Simulation summary

According to HSE06 on r2SCAN geometries, an O atom (bonded to 2 In and 2 Zn; 3.03 Å from the defect) at an O vacancy holding two H (charge 0; as two H on metals; the missing O was bonded to 1 In and 3 Zn; nearest metals Zn at 1.8 Å, In at 1.8 Å, Zn at 2.2 Å, Zn at 2.7 Å and In at 3.2 Å) in a-InZnO (In:Zn = 1:2) (remark: such values missed their lab check; a learned potential made the glass) has a quadrupole coupling C_Q of ¹⁷O of 2.41 MHz.
According to HSE06 on r2SCAN geometries, an O atom (bonded to 2 In and 2 Zn; 3.45 Å from the defect) at interstitial H (charge -1; as a hydroxyl; nearest metals Zn at 2.2 Å, In at 2.4 Å, In at 2.5 Å, In at 2.7 Å and In at 3.1 Å) in a-InZnO (In:Zn = 5:1) (remark: such values missed their lab check; a learned potential made the glass; the structure isn't a minimum in HSE06; it may ionize in a larger cell; metals trap two of the electrons, and in HSE06 such forms are almost never as stable as charge +1; includes a lasting rearrangement of the glass) has a quadrupole coupling C_Q of ¹⁷O of 2.61 MHz.
According to LAK on r2SCAN geometries, an O atom (bonded to 1 In and 3 Zn at 1.98 to 2.27 Å) in amorphous In-Zn oxide (In:Zn = 1:3) (defect-free, quenched sample 5) (remark: such values missed their lab check; a learned potential made the glass) has a quadrupole coupling C_Q of ¹⁷O of -2.09 MHz.
At the HSE06 on r2SCAN geometries level, an O atom (bonded to 2 In and 2 Zn; 3.92 Å from the defect) at two interstitial H from a split H2 (charge 0; as one H on metal and a hydroxyl; the metals nearest to either H are Zn at 1.8 Å, In at 2.0 Å, Zn at 2.5 Å, In at 2.6 Å and In at 2.6 Å) in a-InZnO (In:Zn = 2:1) (remark: such values missed their lab check; a learned potential made the glass) shows a quadrupole coupling C_Q of ¹⁷O of -3.70 MHz.
At the DFT (r2SCAN) level, an O atom (bonded to 2 In and 1 Ga; 3.97 Å from the defect) at an O vacancy holding two H (charge 0; as two H on metals; the missing O was bonded to 1 In, 1 Ga and 1 Zn; nearest metals Ga at 1.7 Å, Zn at 2.0 Å, In at 2.6 Å, Zn at 3.0 Å and In at 3.6 Å) in low-density a-InGaZnO4 (ρ = 5.24 g/cm³) (remark: such values missed their lab check; a learned potential made the glass; includes a lasting rearrangement of the glass) shows a quadrupole coupling C_Q of ¹⁷O of 6.02 MHz and a field-gradient asymmetry η of 0.82.
According to HSE06 on r2SCAN geometries, an O atom (bonded to 2 Ga and 1 Zn; 3.02 Å from the defect) at an O vacancy holding two H (charge +2; as one H on metal and a hydroxyl; the missing O was bonded to 2 Ga and 1 Zn; nearest metals Ga at 1.8 Å, Zn at 2.2 Å, Ga at 2.9 Å, Zn at 3.1 Å and Ga at 3.2 Å) in amorphous Ga-Zn oxide (Ga:Zn = 1:1) (remark: such values missed their lab check; a learned potential made the glass) has a quadrupole coupling C_Q of ¹⁷O of 6.16 MHz.
According to HSE06 on r2SCAN geometries, an O atom (bonded to 1 Ga and 3 Zn; 2.82 Å from the defect) at an O vacancy (charge +2; the missing O was bonded to 1 Ga and 2 Zn; nearest metals Zn at 2.0 Å, Zn at 2.7 Å, Ga at 2.7 Å, Zn at 2.8 Å and Zn at 3.0 Å) in a-GaZnO (Ga:Zn = 1:5) (remark: such values missed their lab check; a learned potential made the glass; includes a lasting rearrangement of the glass) has a quadrupole coupling C_Q of ¹⁷O of -3.54 MHz.
According to LAK on r2SCAN geometries, an O atom (bonded to 1 In and 2 Ga; 3.28 Å from the defect) at an O vacancy with one H 2.1 Å away (charge -1; as H on metal; the missing O was bonded to 1 In and 2 Ga; the metals nearest to the vacant site are Ga at 1.6 Å, Ga at 1.6 Å, In at 2.3 Å, Ga at 3.5 Å and Ga at 3.8 Å) in In-Ga-Zn oxide (amorphous, 2:3:1 metal atomic ratio) (remark: such values missed their lab check; a learned potential made the glass; metals trap two of the electrons, and in HSE06 such forms are almost never as stable as charge +1) has a quadrupole coupling C_Q of ¹⁷O of 2.66 MHz.
At the LAK on r2SCAN geometries level, an O atom (bonded to 2 Ga and 2 Zn; 3.52 Å from the defect) at interstitial H (charge -1; as a hydroxyl; nearest metals Ga at 2.3 Å, Ga at 2.4 Å, Ga at 2.6 Å, Zn at 2.7 Å and Ga at 3.1 Å) in a-GaZnO (Ga:Zn = 5:1) (remark: such values missed their lab check; a learned potential made the glass; metals trap two of the electrons) shows a quadrupole coupling C_Q of ¹⁷O of 3.34 MHz.
According to DFT (r2SCAN), an O atom (bonded to 3 Ga; 3.39 Å from the defect) at an O vacancy holding two H (charge 0; as two H on metals; the missing O was bonded to 2 Ga and 1 Zn; nearest metals Ga at 1.8 Å, Ga at 2.4 Å, Zn at 2.6 Å, Ga at 3.0 Å and Ga at 3.6 Å) in In-Ga-Zn oxide (amorphous, 1:4:1 metal atomic ratio) (remark: such values missed their lab check; a learned potential made the glass; includes a lasting rearrangement of the glass) has a quadrupole coupling C_Q of ¹⁷O of 5.79 MHz and a field-gradient asymmetry η of 0.29.
At the HSE06 on r2SCAN geometries level, an O atom (bonded to 2 Ga and 1 Zn; 3.19 Å from the defect) at an O vacancy (charge +2; the missing O was bonded to 1 In, 1 Ga and 1 Zn; nearest metals Zn at 2.5 Å, In at 2.8 Å, Ga at 2.9 Å, Ga at 3.2 Å and Zn at 3.3 Å) in amorphous In-Ga-Zn oxide (In:Ga:Zn = 1:2:1) (remark: such values missed their lab check; a learned potential made the glass) shows a quadrupole coupling C_Q of ¹⁷O of 3.91 MHz.
According to HSE06 on r2SCAN geometries, an O atom (bonded to 3 In and 1 Ga; 2.80 Å from the defect) at an O vacancy (charge +2; the missing O was bonded to 2 In and 1 Ga; nearest metals In at 2.0 Å, In at 2.1 Å, Ga at 2.4 Å, In at 2.9 Å and Ga at 3.4 Å) in amorphous In-Ga oxide (In:Ga = 2:1) (remark: such values missed their lab check; a learned potential made the glass; includes a lasting rearrangement of the glass) has a quadrupole coupling C_Q of ¹⁷O of -3.14 MHz.
At the LAK on r2SCAN geometries level, an O atom (bonded to 2 In and 1 Ga at 1.82 to 2.12 Å) in a-InGaO (In:Ga = 1:2) (non-defective cell, melt-quench realization 4) (remark: such values missed their lab check; a learned potential made the glass) shows a quadrupole coupling C_Q of ¹⁷O of 4.66 MHz.
At the LAK on r2SCAN geometries level, an O atom (neighbours Zn at 1.92 Å (which has 3 O), Zn at 1.99 Å (3 O), Zn at 2.01 Å (4 O), Zn at 2.09 Å (4 O); 2.86 Å from the defect) at an O vacancy holding one H (charge -1; as H on metal; the missing O was bonded to 1 Ga and 2 Zn; nearest metals Ga at 1.8 Å, Zn at 1.9 Å, Zn at 2.5 Å, Ga at 2.9 Å and Zn at 3.4 Å) in In-Ga-Zn oxide (amorphous, 1:3:6 metal atomic ratio) (remark: such values missed their lab check; a learned potential made the glass; it may ionize in a larger cell; metals trap two of the electrons, and in HSE06 such forms are almost never as stable as charge +1) shows a quadrupole coupling C_Q of ¹⁷O of -3.26 MHz and a field-gradient asymmetry η of 0.18.
At the HSE06 on r2SCAN geometries level, an O atom (neighbours Ga at 1.81 Å (which has 3 O), Ga at 1.88 Å (5 O), In at 2.12 Å (5 O); 2.1 Å from the defect) at an O vacancy with one H 3.6 Å away (charge -1; as H on metal; the missing O was bonded to 1 In, 2 Ga and 1 Zn; the metals nearest to the vacant site are Ga at 1.3 Å, In at 1.7 Å, Zn at 2.7 Å, Ga at 3.1 Å and Zn at 3.3 Å) in In-Ga-Zn oxide (amorphous, 2:1:3 metal atomic ratio) (remark: such values missed their lab check; a learned potential made the glass; metals trap two of the electrons, and in HSE06 such forms are almost never as stable as charge +1) shows a quadrupole coupling C_Q of ¹⁷O of 5.26 MHz and a field-gradient asymmetry η of 0.28.
According to LAK on r2SCAN geometries, an O atom (bonded to 4 In; 3.23 Å from the defect) at an O vacancy with one H 2.9 Å away (charge -1; as H on metal; the missing O was bonded to 2 In, 1 Ga and 1 Zn; the metals nearest to the vacant site are In at 1.4 Å, Ga at 1.7 Å, In at 2.5 Å, Zn at 2.5 Å and In at 3.6 Å) in In-Ga-Zn oxide (amorphous, 3:1:1 metal atomic ratio) (remark: such values missed their lab check; a learned potential made the glass; metals trap two of the electrons, and in HSE06 such forms are almost never as stable as charge +1) has a quadrupole coupling C_Q of ¹⁷O of 4.54 MHz.
According to LAK on r2SCAN geometries, an O atom (bonded to 2 Ga; 3.52 Å from the defect) at an O vacancy (charge 0; the missing O was bonded to 3 Ga; nearest metals Ga at 2.1 Å, Ga at 2.1 Å, Ga at 2.3 Å, Ga at 3.0 Å and Ga at 3.2 Å) in glassy Ga2O3 (remark: such values missed their lab check; a learned potential made the glass) has a quadrupole coupling C_Q of ¹⁷O of -5.70 MHz.
At the HSE06 on r2SCAN geometries level, an O atom (bonded to 3 Ga; 3.05 Å from the defect) at interstitial H (charge -1; as a hydroxyl; nearest metals Ga at 2.4 Å, Ga at 2.5 Å, Ga at 2.6 Å, Ga at 2.8 Å and Zn at 3.0 Å) in a-GaZnO (Ga:Zn = 2:1) (remark: such values missed their lab check; a learned potential made the glass; metals trap two of the electrons; includes a lasting rearrangement of the glass) shows a quadrupole coupling C_Q of ¹⁷O of 6.16 MHz.
According to r2SCAN with semicore states, an O atom (bonded to 2 In and 1 Ga at 1.80 to 2.10 Å) in In-Ga-Zn oxide (amorphous, 10:1:1 metal atomic ratio) (non-defective cell, melt-quench realization 6) (remark: such values missed their lab check; a learned potential made the glass) has a quadrupole coupling C_Q of ¹⁷O of 5.26 MHz.
At the LAK on r2SCAN geometries level, an O atom (bonded to 3 Ga; 3.88 Å from the defect) at interstitial H (charge +1; as a hydroxyl; nearest metals Ga at 2.2 Å, Ga at 2.5 Å, In at 2.6 Å, Ga at 2.8 Å and Ga at 3.0 Å) in amorphous In-Ga oxide (In:Ga = 1:5) (remark: such values missed their lab check; a learned potential made the glass) shows a quadrupole coupling C_Q of ¹⁷O of 4.55 MHz.
According to DFT (r2SCAN), an O atom (bonded to 1 In, 2 Ga and 1 Zn; to 1 In, 1 Ga and 1 Zn without the defect; 3.27 Å from the defect) at an O vacancy holding one H (charge +1; as H on metal; the missing O was bonded to 2 Ga and 1 Zn; nearest metals Ga at 1.8 Å, Zn at 2.0 Å, Ga at 2.8 Å, Zn at 3.3 Å and Ga at 3.5 Å) in amorphous In-Ga-Zn oxide (In:Ga:Zn = 1:3:2) (remark: such values missed their lab check; a learned potential made the glass; includes a lasting rearrangement of the glass; the sign means little, as η is near 1) has a quadrupole coupling C_Q of ¹⁷O of 2.39 MHz and a field-gradient asymmetry η of 0.95.
According to LAK on r2SCAN geometries, an O atom (bonded to 1 Ga and 3 Zn; 2.98 Å from the defect) at an O vacancy (charge 0; the missing O was bonded to 1 Ga and 3 Zn; nearest metals Ga at 1.4 Å, Zn at 1.7 Å, Zn at 1.7 Å, Zn at 2.3 Å and Zn at 3.3 Å) in In-Ga-Zn oxide (amorphous, 1:1:2 metal atomic ratio) (remark: such values missed their lab check; a learned potential made the glass) has a quadrupole coupling C_Q of ¹⁷O of -2.33 MHz.
At the LAK on r2SCAN geometries level, an O atom (bonded to 4 In; 3.98 Å from the defect) at interstitial H (charge -1; as a hydroxyl; nearest metals Ga at 2.3 Å, Ga at 2.6 Å, In at 2.6 Å, In at 2.9 Å and Ga at 3.1 Å) in a-InGaO (In:Ga = 1:1) (remark: such values missed their lab check; a learned potential made the glass; metals trap two of the electrons, and in HSE06 such forms are almost never as stable as charge +1; includes a lasting rearrangement of the glass; the sign means little, as η is near 1) shows a quadrupole coupling C_Q of ¹⁷O of -1.45 MHz.
At the r2SCAN with semicore states level, an O atom (bonded to 2 In and 2 Zn at 1.98 to 2.23 Å) in a-InZnO (In:Zn = 1:1) (non-defective cell, melt-quench realization 5) (remark: such values missed their lab check; a learned potential made the glass) shows a quadrupole coupling C_Q of ¹⁷O of -2.22 MHz.
At the LAK on r2SCAN geometries level, an O atom (of a hydroxyl; neighbours In at 2.16 Å (which has 6 O), In at 2.19 Å (5 O), In at 2.63 Å (6 O); H at 0.978 Å; 0.98 Å from the defect) at two interstitial H from a split H2 (charge 0; as one H on metal and a hydroxyl; the metals nearest to either H are In at 1.9 Å, In at 2.1 Å, In at 2.6 Å, In at 2.6 Å and In at 3.1 Å) in amorphous In2O3 (remark: such values missed their lab check; a learned potential made the glass; includes a lasting rearrangement of the glass; the sign means little, as η is near 1) shows a quadrupole coupling C_Q of ¹⁷O of -5.49 MHz and a field-gradient asymmetry η of 0.84.
At the DFT (r2SCAN) level, an O atom (neighbours Ga at 1.81 Å (which has 4 O), In at 2.07 Å (5 O), In at 2.13 Å (6 O); 3.73 Å from the defect) at an O vacancy (charge 0; the missing O was bonded to 2 In, 1 Ga and 1 Zn; nearest metals Ga at 1.5 Å, In at 2.1 Å, In at 2.6 Å, Zn at 2.9 Å and Zn at 3.0 Å) in In-Ga-Zn oxide (amorphous, 3:2:1 metal atomic ratio) (remark: such values missed their lab check; a learned potential made the glass) shows a quadrupole coupling C_Q of ¹⁷O of 5.37 MHz and a field-gradient asymmetry η of 0.42.
At the DFT (r2SCAN) level, an O atom (bonded to 2 In and 2 Zn; 3.62 Å from the defect) at interstitial H (charge +1; as a hydroxyl; nearest metals Zn at 2.5 Å, Zn at 2.5 Å, Zn at 2.5 Å, Zn at 2.6 Å and Zn at 2.8 Å) in In-Ga-Zn oxide (amorphous, 5:1:6 metal atomic ratio) (remark: such values missed their lab check; a learned potential made the glass; includes a lasting rearrangement of the glass) shows a quadrupole coupling C_Q of ¹⁷O of 4.60 MHz and a field-gradient asymmetry η of 0.47.
According to LAK on r2SCAN geometries, an O atom (bonded to 1 Ga and 3 Zn at 1.88 to 2.42 Å) in a-GaZnO (Ga:Zn = 1:2) (non-defective cell, melt-quench realization 7) (remark: such values missed their lab check; a learned potential made the glass; the sign means little, as η is near 1) has a quadrupole coupling C_Q of ¹⁷O of 3.57 MHz.